First-principles data

low-density a-InGaZnO$_4$ model with ρ = 5.24 g·cm⁻³, Ga atom (bonded to 4 O at 1.81 to 1.90 Å), non-defective cell, melt-quench realization 1; r2SCAN with semicore states (remark: such values missed their lab check; a learned potential made the glass); quadrupole interaction constant C_Q of the ⁷¹Ga nucleus 31.1 MHz